First-principles data

Crystal  Space group  Case  Method  Calculated band gap E<sub>g</sub> [eV]
ZrNbW<sub>4</sub>Cr<sub>2</sub>N<sub>4</sub>  I4mm, #107  -  DFT (PBEsol)  0.00
La<sub>3</sub>IrPt<sub>2</sub>  C2/m, #12  (1 0 0) face, 6.9 Å film  HSE06 hybrid DFT  0.00
neptunium monotelluride (NpTe)  Fm-3m, #225  (1 1 0) face, 10.8 Å film  HSE06 hybrid DFT  0.00
ScTi<sub>2</sub>Fe<sub>3</sub>  P4/mmm, #123  -  optPBE-vdW  0.00